Au (single atom) / free-standing pristine 1L 1T-HfS₂ (at the site where it adsorbs) was studied in r2SCAN+rVV10 (remark: the spin state depends on the k-mesh), where its Hirshfeld spin population of Au, N↑ − N↓ equals 0.01 μB and its M_tot equals 1 μB.

Within r2SCAN+rVV10, one Au atom on free-standing graphene with a divacancy (where it lands) (remark: the spin state depends on the k-mesh) is found to have a Hirshfeld spin population of Au, N↑ − N↓ of 0.07 μB and a M_tot of 1 μB.